First-principles data

compound & space group & method & remark & energy of formation [eV per atom] \\
\hline
ScCuZnAl & F-43m, No. 216 & r2SCAN meta-GGA & - & -0.42 \\
GaAl5P5As & P3m1 & MS1 & - & -0.69 \\
Ge$_{6}$STe$_{5}$ & C2/m, No. 12 & r2SCAN meta-GGA & doubtful: it includes the strain energy of another functional's geometry & 0.01 \\
Na$_{2}$Ge$_{4}$O$_{9}$ & Pca2$_{1}$, No. 29 & SevenNet-0 (machine-learned potential) & - & -1.73 \\
Ba$_{2}$LaSbO$_{6}$ & Fm-3m, No. 225 & r2SCAN meta-GGA & - & -2.92 \\
Pt6Te5S & R32 & DFT-LDA & - & -0.18 \\
Ga4SeS3 & Cm & rev-vdW-DF2 & - & -0.69 \\
ScCu$_{7}$O$_{12}$ & Im-3, No. 204 & HSE06 hybrid DFT & doubtful: it includes the strain energy of another functional's geometry & -0.55 \\